Mg2BeCdS4 (space group R3m) was studied in PET-OMat-S (machine-learned potential), where its formation energy from the elements equals -1.0 eV per atom.
SSe$_{5}$Sn$_{2}$Zr (space group P3m1, trigonal) was studied in r2SCAN+rVV10, where its hole conductivity effective mass (directional harmonic mean) equals 0.302 m_e.
CuPt$_{2}$W (space group P4/mmm, tetragonal) was studied in mBEEF, where its volume per atom equals 14 Å^3/atom.
Al$_{4}$Rh$_{5}$W (space group P4/mmm, tetragonal) was studied in SevenNet-l3i5 (machine-learned potential), where its G$_{Hill}$ equals 66.31 GPa, its polycrystalline Young's modulus (Hill) equals 179.8 GPa, its elastic stiffness c11 equals 281.2 GPa, its elastic stiffness c12 equals 174.0 GPa, its elastic stiffness c13 equals 180.9 GPa and its elastic stiffness c33 equals 241.2 GPa.
Within DFT-PBEsol, ordered Sn$_{0.5}$SiGe$_{1.5}$N$_{4}$ (space group Pm, monoclinic) is found to have a one-third of the trace of the high-frequency dielectric tensor of 5.084 and a polarization-averaged long-wavelength refractive index of 2.255.
AuCoIn$_{3}$ (space group P3m1, trigonal) was studied in MACE-MPA-0 (machine-learned potential), where its formation energy from the elements equals 0.0 eV per atom.
Within rMS-RPBEl, CoPdRh$_{2}$ (space group I$\bar{4}$m2, tetragonal) is found to have a magnetic moment of 0.7 μB/atom.
Al$_{2}$GeN$_{4}$Zn (space group I$\bar{4}$, tetragonal) was studied in DFT (LDA), where its volume per atom equals 11 Å^3/atom.